Calculated properties

formula  method  most stable charge with Fermi level in mid gap [e]
substitutional defect Ni_S in an unsupported 2H-MoS₂ sheet one monolayer thick  r2SCAN+rVV10  0.00
substitutional defect Pt_W in an unsupported 2H-WSe₂ sheet one monolayer thick  rev-vdW-DF2  0.00